Simulation summary

Calculations on AlGe2Bi (space group I-42d) with r2SCAN+rVV10 yield a cell volume per atom of 27.6 Å³/atom.
With DFT (r2SCAN), we obtain for TiCd5 (space group Cmmm) a crystal density of 8.31 g/cm^3, an energy relative to competing phases of 20 meV per atom, a cohesion energy of 1.68 eV per atom and a N(EF) of 0.36 per eV per atom.
With r2SCAN+rVV10, we obtain for Pb15AgTe24 (space group P1) a G-modulus of 14 GPa and a Young's modulus of elasticity of 37 GPa.
Calculations on the (3 0 1) Pt8Mn surface (space group I4/mmm) (slab: large) with learned potential, on a structure that it relaxed and DFT didn't yield a MLIP adsorption energy of C (MLIP-relaxed structure, no DFT relaxation) of 1.88 eV, a CO adsorption energy from a machine learning potential (structure relaxed with that potential, not DFT) of -1.59 eV and a machine-learning force field (MLFF) ΔE_ads(C) − ΔE_ads(CO) after MLFF relaxation with no DFT refinement of 3.47 eV.
Calculations on SnGe2O6 (space group C2) (ion: Cu, by: interstitial, directions: 1) with a learned potential (on structures that it relaxed and DFT didn't) yield a MLIP migration barrier of interstitial Cu along the lowest-energy path of 0.27 eV.
With QSGW, we obtain for Ag3Hg2In3Te8 (space group P-4) a minimum vertical gap Eg,dir in qsGW of 0.90 eV.
Calculations on RuHg3Mg8S12 (space group P1) with HSEsol yield a calculated bandgap of 1.82 eV.
Calculations on bismuthinite (Bi2S3) with r2SCAN+rVV10 yield a sliding barrier ΔE_slide of 7.10 meV/Å^2 and a sliding barrier ΔE_slide (larger value if there are two inequivalent gaps) of 7.10 meV/Å^2.
With r2SCAN+rVV10, we obtain for ZnCu2GeTe4 (space group I-4) an incompressibility of 57 GPa.
Calculations on CuLaBaTe3 (space group Pnma) with hybrid DFT (HSE06) yield a calculated minimum direct band gap of 1.41 eV and a calculated band gap in the presence of spin-orbit coupling of 1.17 eV.
Calculations on the (1 1 2) tetragonal MoNiSr2O6 surface with r2SCAN+U yield a surface formation energy of 1.19 J m⁻².
Calculations on PdLa2O4 (space group Cmce) with DFT (r2SCAN) yield an incompressibility of 132 GPa.
With HSEsol, we obtain for Cd8GeSi8Sb14O (space group C2) (spin-paired calculation) a ΔEf of -0.03 eV per atom.
With DFT (r2SCAN), we obtain for AgMo6S8 (space group R-3) a G-modulus of 31 GPa and a Young's modulus of elasticity of 82 GPa.
Calculations on 3R-MoSe2 with rev-vdW-DF2 yield a cell volume per atom of 20.5 Å³/atom.
With r2SCAN+rVV10, we obtain for wurtzite CdSe (space group P63mc) a flatness of the equilibrium crystal habit of 1 and an area-weighted mean surface energy from the Wulff construction of 0.50 J m⁻².